harmonic transition-state theory on optB88-vdW//rev-vdW-DF2 predicts that the loss of one H atom from adsorbed CH3NHCH to the Ru(10-11) surface, leaving CH3NHC* and H* (remark: the same calculation in rev-vdW-DF2 missed its lab check on barriers) has a log10(kf/s⁻¹) at 200 °C of 10.0, a log10(kf/s⁻¹) at 300 °C of 10.7, a log10(kf/s⁻¹) at 400 °C of 11.1 and a base-10 logarithm of the per-site reverse rate constant in s⁻¹ at 300 °C and unit coverages of 4.4.
ωB97M-V//ωB97X-D3(BJ) gives the gas-phase dissociation Al(SiH3)Cl2⁻ → Al(SiH3)Cl⁻ + Cl (remark: not checked against measurements) a 0 K dissociation energy of 4.20 eV.